According to rev-vdW-DF2, the band of the symmetric C-H stretch of CH3 bonded to C (2 modes per cell) at the reacting site after the step O-H* + SiMe3(NEt2) → O-SiMe2(NEt2)* + CH4 on amorphous SiO₂ with 4.1 OH/nm² (cell covering 1.5 square nanometres) (remark: such values missed their lab check in r2SCAN+rVV10; one small patch, and a learned potential made the glass; the product may have lower forms) has an intensity-weighted average harmonic wavenumber of 2946 1/cm.
According to r²SCAN, Ga-site Ca next to Ga-site B in gallium nitride (charge -1, Cs symmetry, local vibrational mode: the 4th highest of 8 found about its light atoms, mostly of atoms other than the defect's B) (remark: the structure may be metastable in r2SCAN; may lie within the host's longitudinal optical band) has a ν_harm of 756 1/cm and a ν̃_harm (¹⁴N → ¹⁵N at an N 1.46 Å from the defect B) of 750 1/cm.